With DFT (PBEsol), we obtain for Ba3Cd3SbAs2H3 (R3, no. 146) a formation energy of -0.67 eV/atom.

With hybrid DFT (HSE06), we obtain for AlRh2NiC (P4/mmm, no. 123) a C33 of 373.4 GPa, a C44 of 27.41 GPa, a Poisson's ratio (Hill) of 0.369, an isotropic aggregate V_P of 6.322 km/s, a v_t (polycrystal) of 2.879 km/s and a Θ_D (elastic) of 423.2 K.

Calculations on Nb6RhGa (Pm-3, no. 200) with DFT (PBEsol) yield a calculated band gap of 0.00 eV.

Calculations on CaAuO2 (C2/m) (on the lattice of SrAuO2) with hybrid DFT (HSE06) yield a calculated band gap of 2.55 eV.